We ran r2SCAN+U on Mn<sub>3</sub>Nb<sub>6</sub>O<sub>11</sub> (P-3m1) and found that its phonon mean free path at 50% cumulative lattice thermal conductivity at room temperature (BTE, r2SCAN+U) is 100.5 nm and its r2SCAN+U BTE 4ph share of heat-carrying phonon scattering at room temperature is 3.4 %.
When ScCrO<sub>4</sub> (Cmm2) is calculated with r2SCAN+U, the phonon mean free path at 50% cumulative lattice thermal conductivity at room temperature (BTE, r2SCAN+U) is 8.8 nm and the r2SCAN+U BTE 4ph share of heat-carrying phonon scattering at room temperature is 10.1 %.
When Mg2CoTa2O8 (C2/c) is calculated with r2SCAN+U, the phonon mean free path at 50% cumulative lattice thermal conductivity at room temperature (BTE, r2SCAN+U) is 36.5 nm and the r2SCAN+U BTE 4ph share of heat-carrying phonon scattering at room temperature is 4.6 %.
We ran r2SCAN+U on KCrO<sub>2</sub> (P6<sub>3</sub>/mmc) and found that its phonon mean free path at 50% cumulative lattice thermal conductivity at room temperature (BTE, r2SCAN+U) is 25.9 nm and its r2SCAN+U BTE 4ph share of heat-carrying phonon scattering at room temperature is 5.3 %.
We ran r2SCAN+U on Gd<sub>2</sub>Mo<sub>3</sub>O<sub>12</sub> (C2/c) and found that its phonon mean free path at 50% cumulative lattice thermal conductivity at room temperature (BTE, r2SCAN+U) is 4.3 nm and its r2SCAN+U BTE 4ph share of heat-carrying phonon scattering at room temperature is 19.0 %.
We ran r2SCAN+U on Cr<sub>5</sub>(PO<sub>4</sub>)<sub>4</sub> (P-1) and found that its phonon mean free path at 50% cumulative lattice thermal conductivity at room temperature (BTE, r2SCAN+U) is 23.7 nm, its r2SCAN+U BTE 4ph share of heat-carrying phonon scattering at room temperature is 18.9 % and its fraction of bulk lattice thermal conductivity retained at a grain size of 50 nm (300 K, r2SCAN+U) is 68.3 %.
When FeSO<sub>4</sub> (Pnma) is calculated with r2SCAN+U, the phonon mean free path at 50% cumulative lattice thermal conductivity at room temperature (BTE, r2SCAN+U) is 10.8 nm and the r2SCAN+U BTE 4ph share of heat-carrying phonon scattering at room temperature is 13.8 %.
When La<sub>4</sub>MgMo<sub>2</sub>O<sub>12</sub> (P-1) is calculated with r2SCAN+U, the phonon mean free path at 50% cumulative lattice thermal conductivity at room temperature (BTE, r2SCAN+U) is 35.1 nm and the r2SCAN+U BTE 4ph share of heat-carrying phonon scattering at room temperature is 6.7 %.
When Mg<sub>8</sub>Mn<sub>3</sub>O<sub>11</sub> (R-3m) is calculated with r2SCAN+U, the phonon mean free path at 50% cumulative lattice thermal conductivity at room temperature (BTE, r2SCAN+U) is 10.4 nm and the r2SCAN+U BTE 4ph share of heat-carrying phonon scattering at room temperature is 9.4 %.
When Dy2NiReO6 (P21/c) is calculated with r2SCAN+U, the phonon mean free path at 50% cumulative lattice thermal conductivity at room temperature (BTE, r2SCAN+U) is 35.3 nm and the r2SCAN+U BTE 4ph share of heat-carrying phonon scattering at room temperature is 16.0 %.
We ran r2SCAN+U on popovite (Cu<sub>5</sub>O<sub>2</sub>(AsO<sub>4</sub>)<sub>2</sub>) and found that its phonon mean free path at 50% cumulative lattice thermal conductivity at room temperature (BTE, r2SCAN+U) is 23.5 nm and its r2SCAN+U BTE 4ph share of heat-carrying phonon scattering at room temperature is 23.0 %.
When Li<sub>4</sub>AlCr<sub>3</sub>O<sub>8</sub> (P2/m) is calculated with r2SCAN+U, the phonon mean free path at 50% cumulative lattice thermal conductivity at room temperature (BTE, r2SCAN+U) is 29.7 nm and the r2SCAN+U BTE 4ph share of heat-carrying phonon scattering at room temperature is 11.3 %.
We ran r2SCAN+U on CuFeGaO4 (Imma) and found that its phonon mean free path at 50% cumulative lattice thermal conductivity at room temperature (BTE, r2SCAN+U) is 39.2 nm and its r2SCAN+U BTE 4ph share of heat-carrying phonon scattering at room temperature is 4.4 %.
When V<sub>2</sub>SiO<sub>5</sub> (Fddd) is calculated with r2SCAN+U, the phonon mean free path at 50% cumulative lattice thermal conductivity at room temperature (BTE, r2SCAN+U) is 19.4 nm, the r2SCAN+U BTE 4ph share of heat-carrying phonon scattering at room temperature is 6.9 % and the relative increase in r²SCAN+U κ<sub>ph</sub> at room temperature with isotope scattering switched off is 0.12 %.
When Sr2NiMoO6 (I4/m) is calculated with r2SCAN+U, the phonon mean free path at 50% cumulative lattice thermal conductivity at room temperature (BTE, r2SCAN+U) is 2.7 nm and the r2SCAN+U BTE 4ph share of heat-carrying phonon scattering at room temperature is 18.7 %.
We ran r2SCAN+U on GdYV<sub>2</sub>O<sub>8</sub> (I-4m2) and found that its phonon mean free path at 50% cumulative lattice thermal conductivity at room temperature (BTE, r2SCAN+U) is 34.0 nm and its r2SCAN+U BTE 4ph share of heat-carrying phonon scattering at room temperature is 6.5 %.